Calculated properties

HISS+SOC gives the (100) surface of SrLaSi4 (space group I-4m2) (6.6 Å film) a calculated band gap of 0.00 eV.
DFT-HSE06 gives a (110)-oriented surface of Sc3Si (space group Pnma) (t_film = 8.2 Å) a work function of 3.23 eV.
DFT-PBEsol gives NbTl2CsTe3Se (space group Cm) a volume of 36.0 Å³/atom.
r²SCAN+D3(BJ) gives a neutral H monovacancy (V_H) (site 2 of 2) in CaH2O2-II (40-atom host supercell, chemical potentials taken from the elemental phases) (remark: doubtful: it includes the strain energy of another functional's geometry) a formation energy of 2.78 eV.
DFT-HSE06 predicts that a (11-20)-oriented surface of ordered Rb2Se0.5Te0.5 (space group R-3m) (t_film = 5.8 Å) has a calculated smallest direct gap of 2.300 eV.
DFT-HSE06 predicts that a (001)-oriented surface of AlGaIr2Ca2 (space group C2/c) (t_film = 6.2 Å) has a density of states within about 0.2 eV of the Fermi level of 0.433 states/eV per atom.
r²SCAN+rVV10 gives W at the Si position (W_Si) in thortveitite-type indium disilicate (substitution level 1/6) a substitution energy of 5.38 eV.
DFT (LDA) gives a (100)-oriented surface of FePdOTe (space group P4/nmm) (t_film = 7.7 Å) a magnetic moment of 0.74 μB/atom.
DFT-HSE06 predicts that a (001)-oriented surface of SrI2-type europium(II) iodide (t_film = 8.1 Å) has an ionization potential of 4.77 eV.
DFT-PBEsol predicts that lanthanum vanadate (space group I41/a) has a formation energy of -3.06 eV/atom.
optB88-vdW predicts that Ca2IrSn8 (space group P4/mmm) has a density of states within about 0.4 eV of the Fermi level of 0.403 states/eV per atom.
DFT-r2SCAN predicts that Co at the Si position (Co_Si) in nickel disilicide (space group Fm-3m) (substitution level 1/32) has a density of states within about 0.4 eV of the Fermi level of 0.265 states/eV per atom.